{"formula": "reduced-density amorphous InGaZnO4 (ρ = 5.53 g cm⁻³)", "case": "Zn atom (bonded to 4 O at 1.88 to 2.27 Å), pristine, quenched model 5", "xc": "r²SCAN with semicore states", "remark": "such values missed their lab check; a learned potential made the glass", "C_Q(⁶⁷Zn) [MHz]": 36.8}